* monoclinic As1 Ca2 Ge4 P3 (Pm, No. 6): r2SCAN+rVV10 compression modulus 60 GPa
* Mg4S2SeTe (Amm2): GGA-PBEsol calculated VBM–CBM gap 1.58 eV